Computed values

Neutral interstitial Cs (Cs_i) in CrMgCs2H6 (P-3m1) (supercell size: 30 atoms) was studied in DFT (r2SCAN), where its largest atomic shift in the host crystal equals 1.384 angstrom.

Neutral interstitial Ge (Ge_i) in GeSi3C3Sn (P3m1) (supercell size: 48 atoms) was studied in DFT (r2SCAN) (remark: doubtful: the cells may differ in a second way, such as a distortion that only some of them made, so their differences needn't come from the stated change), where its largest atomic shift in the host crystal equals 1.944 angstrom.